DFT results

Formula & Case & Method & Remark & ⁶⁷Zn NQCC (C_Q) [MHz] \\
\hline
low-density non-crystalline InGaZnO$_{4}$ (mass density 5.53 g/cm³) & Zn atom (bonded to 4 O; 3.42 Å from the defect) at an O vacancy holding one H (charge +1; as H on metal; the missing O was bonded to 3 In and 1 Ga; nearest metals Ga at 1.9 Å, In at 2.3 Å, In at 2.4 Å, In at 2.5 Å and In at 3.0 Å) & LAK on r²SCAN geometries & such values missed their lab check; a learned potential made the glass & 13.1 \\